Calculated properties

Mg3Rh2 (No. 139) was studied in r²SCAN, where its maximum ρλ over the transport axes equals 11.9 ×10⁻¹⁶ Ω m².
Li5Hg3 (Cmmm) was studied in r²SCAN, where its maximum ρλ over the transport axes equals 11.6 ×10⁻¹⁶ Ω m².
Fe2Pt9Ag (P4/mmm) was studied in r²SCAN, where its maximum ρλ over the transport axes equals 12.6 ×10⁻¹⁶ Ω m² and its spin polarisation of the current equals 29 %.
Within r²SCAN, Sc8P3Se4 (No. 12) is found to have a maximum ρλ over the transport axes of 28.7 ×10⁻¹⁶ Ω m².
Pd3SnTe (No. 26) was studied in r²SCAN, where its maximum ρλ over the transport axes equals 27.7 ×10⁻¹⁶ Ω m².
Within r²SCAN, Ni6AlSi (No. 123) is found to have a maximum ρλ over the transport axes of 15.9 ×10⁻¹⁶ Ω m² and a spin polarisation of the current of -3 %.
RuIrPd2 (No. 160) was studied in r²SCAN, where its maximum ρλ over the transport axes equals 7.47 ×10⁻¹⁶ Ω m².
Within r²SCAN, Ca2Zn (I4/mcm) is found to have a maximum ρλ over the transport axes of 15.0 ×10⁻¹⁶ Ω m².